First-principles data

TaNiCu4 [F-43m, #216], lattice fixed to that of TaPtCu4 / DFT-PBEsol / density of states within about 0.2 eV of the Fermi energy 0.642 states/eV per atom
RuNO2F6 [Cmmm, #65], under 6 GPa / rVV10 (remark: doubtful: it relaxed to a cell whose proportions differ from the given one's by over 8%) / largest local spin magnetic moment μ_spin 1.740 Bohr magnetons
Cd3GeN [Pm-3m], on the lattice of Mg3GeN / DFT-PBEsol / lowest q = 0 optical phonon frequency ν_opt (minus sign if imaginary) -35.85 cm-1
Pd3Ag [Pm-3m], -2.25% biaxial strain in the (001) plane, other dimensions held / MVS (remark: doubtful) / mean Fermi speed 3.104 10⁵ m/s
CoGa2Se4 [I-42m, #121], under biaxial strain of +1.5% in the (001) plane, other dimensions fixed / DFT-PBEsol / net magnetic moment μ 0.00 μB/atom
Cd2HgSe3 [P3m1, #156] / PET-OMAD-S (machine-learned potential) / average κL at 300 K 1.529 W/(m·K) / κL (⊥ c, 300 K) 1.718 W/(m·K) / c-axis lattice thermal conductivity at 300 K 1.150 W/(m·K) / mean κ_lat of the monoisotopic crystal at T = 300 K 1.541 W/(m·K)
GeSiO4 [Cmmm, #65], (010)-plane biaxial strain: -0.8% / DFT-r2SCAN / cell parameter a 5.999 Å / unit cell dimension b 6.126 Å / unit-cell edge length c 2.753 Å / volumetric mass density 5.406 g/cm^3 / mean nearest-neighbour distance 1.792 Å / min. Si–1NN distance 1.777 Å
NbZrTi2N4 [Pmm2, #25] / DFT (LDA) (remark: doubtful: it includes the strain energy of another functional's geometry) / formation energy from the elements -1.92 eV per atom